Computed values

A-type yttria, (0001) face, slab thickness = 5.9 Å
functional: DFT-PBE
electron affinity: 2.48 eV
experimental value: Y2O3 (Ia-3): electron affinity 1.84 eV